Computed values

Ta_4 on clean monoclinic HfO₂(-111) (putative global minimum, unreacted with the surface) was studied in rev-vdW-DF2 (remark: the same calculation in r2SCAN+rVV10 missed its lab check; rests on an intact structure that is metastable against reacting with the surface), where its −E_form per atom of the adsorbed cluster, relative to isolated adatoms (positive = stable) equals 2.27 eV, its E_(N−1) + E_1 − E_N (adsorbed clusters and isolated adatom) equals 2.79 eV and its ΔE of fission into supported clusters of size 2 and 2 equals 3.94 eV.
gaseous TaCl2Br3 (name: tribromodichlorotantalum) was studied in binary-encounter-Bethe (BEB) theory on Hartree-Fock orbitals with an ωB97M-V threshold (remark: not checked against measurements; Hartree-Fock's electronic state may differ from DFT's), where its maximum total electron ionization cross section σ_max equals 20.6 Å² and its electron impact energy at maximum σ_ion equals 68 eV.
Within rev-vdW-DF2 with HSE06 band edges, a Sn-on-Al substitution (SnAl) in AlIn₃As₄ (P-43m, no. 215) (ordered alloy, chemical potentials referenced to the elemental phases) (remark: not checked against measurements) is found to have a formation energy for E_F in the middle of the band gap of 0.92 eV and an equilibrium charge state for a mid-gap Fermi level of 1 e.
Within RPBE, Al self-diffusion in bulk Al (remark: the same calculation in r2SCAN missed its lab check) is found to have a VFE of Al of 0.65 eV and a formation energy E_f of the Al self-interstitial defect of 2.84 eV.
RuO4 adsorbed on a full inhibitor layer of benzenethiol (bound by PhSH + NH2* → C6H5S* + NH3; 3.4 per nm²), less one molecule per cell, on amorphous Si₃N₄, surface groups: 4.3 NH₂/nm² + 4.3 NH/nm² (1.16 nm² of surface per supercell) was studied in optB88-vdW//r2SCAN+rVV10 (remark: not checked against measurements; one patch of a glass that a learned potential made; the slab has a lower form), where its ΔE_ads for the molecularly adsorbed state (negative = stable) equals -0.59 eV.
Within r2SCAN meta-GGA, Al substituting for Ni at the Σ5 (210)[001] symmetric tilt grain boundary in fluorite NiSi2 (one solute atom per 1.30 nm²) (remark: not checked against measurements; the fracture surfaces are metastable; the cut leaves faces that lie above the crystal's plain ones) is found to have a Rice-Wang change in cleavage work per impurity atom (negative when embrittling), impurity at its minimum-energy site on either cleaved surface of -0.89 eV, a work of separation with solute minus that without, per area (solute at the most stable site of either fracture surface) of -0.11 J/m2 and an energy to transfer the solute from a substitutional site in bulk NiSi₂ to its most stable site on either fracture surface of -2.85 eV.
Within ωB97M-V//ωB97X-D3(BJ), the gas-phase reaction of MoCl₄ with H₂ giving the oxidative-addition product MoH₂Cl₄ is found to have an Eckart tunnelling correction κ at 100 °C for the highest transition state in the singlet channel of 1, an Eckart tunnelling correction κ at 200 °C for the highest transition state in the singlet channel of 1, an Eckart tunnelling correction κ at 300 °C for the highest transition state in the singlet channel of 1 and an Eckart tunnelling correction κ at 400 °C for the highest transition state in the singlet channel of 1.
Within binary-encounter-Bethe (BEB) theory on Hartree-Fock orbitals with an ωB97M-V threshold, gaseous SrCp2 (name: bis(cyclopentadienyl)strontium) (remark: not checked against measurements) is found to have a Maxwellian electron-impact ionization rate coefficient at T_e = 2 eV of 1.7e-15 m³/s, a Maxwellian electron-impact ionization rate coefficient at T_e = 3 eV of 9.8e-15 m³/s, a Maxwellian electron-impact ionization rate coefficient at T_e = 5 eV of 4.8e-14 m³/s and a Maxwellian electron-impact ionization rate coefficient at T_e = 10 eV of 2e-13 m³/s.
Within a collision-limit estimate on r2SCAN-D4//PBE0-D3(BJ), the gas-phase reaction Ru(CO)4(N2) → Ru(CO)4 + N2 (remark: not checked against measurements) is found to have an upper limit of log10 k∞ (k∞ in s⁻¹) at 200 °C of 12.4.
The C interstitial (Cᵢ) in dititanium nitride (Ti₂N) (P4₂/mnm, no. 136) (most stable site, C taken from diamond) was studied in r2SCAN+rVV10 on rescaled r2SCAN geometries (remark: not checked against measurements; the lowest interstitial has a host atom off its site, which may take a high barrier to reach; in the undisturbed crystal it would dissolve less, bind to vacancies much more strongly and perhaps move faster), where its heat of solution without zero-point correction equals -0.59 eV.
Within r2SCAN+rVV10, the reaction AsH3(g) → AsH2* + H* (dissociative adsorption; AsH2 goes to the Si atom and H to the P atom) at the two atoms of one dimer (bare Si and bare P) on clean Si(001)-2×1 (2.36 nm² cell) (remark: not checked against measurements; the adsorbed state is at another site) is found to have an adsorption energy prior to reaction, negative for binding of -0.92 eV.
Within transition-state theory on HSE06-D3(BJ)//r2SCAN+rVV10 with a ωB97M-V cluster correction, the reaction Cl* + H* → HCl(g) (recombinative desorption) at the two atoms of one dimer (Si-Cl and Si-H) on H-terminated Si(001)-(2×1) apart from the reaction site, with one C atom in the nearest equivalent top-layer site not bonded to the reaction site (slab model with a 2.36 nm² lateral cell) (remark: r2SCAN+rVV10 missed its lab check on barriers; the products lie above the transition state; the saddle may be that of another motion) is found to have a common logarithm of the reaction rate constant over the barrier (s⁻¹) at T = 400 °C of -7.3, a common logarithm of the reaction rate constant over the barrier (s⁻¹) at T = 600 °C of -2.5, a common logarithm of the reaction rate constant over the barrier (s⁻¹) at T = 800 °C of 0.6 and a common logarithm of the reaction rate constant over the barrier (s⁻¹) at T = 1000 °C of 2.7.
Within ωB97M-V//ωB97X-D3(BJ), the gas-phase dissociative electron attachment e⁻ + Ga(allyl)Me2 → GaMe2 + allyl⁻ (remark: not checked against measurements) is found to have a 0 K thermochemical threshold energy of 2.07 eV.
Within HSE06-D3(BJ)//r2SCAN+rVV10, a neutral Zn atom on Ga's site in 2×2 Ga adatom structure of clean GaN(0001) (slab model with a 1.05 nm² lateral cell) (remark: r2SCAN+rVV10 missed its lab check; the polar slab has an unscreened field) is found to have a segregation energy from the fifth atomic layer to an adatom's place (negative if favourable) of -0.45 eV, a segregation energy from the fifth atomic layer to the top atomic layer (a site that bears an adatom) (negative if favourable) of -0.54 eV, a segregation energy from the fifth atomic layer to the top atomic layer (a threefold site) (negative if favourable) of -0.68 eV and a segregation energy, E(atomic layer 3) − E(atomic layer 5) of -0.18 eV.
the gas-phase dissociative ionization e⁻ + HfCl4(thf) → HfCl3(thf)⁺ + Cl + 2 e⁻ (thf: tetrahydrofuran) was studied in ωB97M-V//ωB97X-D3(BJ) (remark: not checked against measurements), where its 0 K thermochemical threshold energy equals 10.53 eV.
Within r2SCAN+rVV10, the reaction Si-N + H2 → Si-H + H-N of one molecule with one Si-N bond in hydrogenated amorphous silicon carbonitride (a-SiCN:H, 39 at.% H, Si₃₆N₂₂C₂₈H₅₄ cell) (at one 1.77 Å bond picked as typical, with the attacked Si bonded to 1 N and 3 C, and the leaving N to 3 Si at angles of 113° and 119° to the bond, in the product) (remark: the glass is a bond-switching model) is found to have a Bader charge on the attacked Si atom of 2.74 e, an atoms-in-molecules (AIM) net charge of the leaving nitrogen of -1.97 e, a net Bader charge on the reacting molecule's attacking H of -0.67 e and a Bader charge on the transferred H atom of 0.42 e.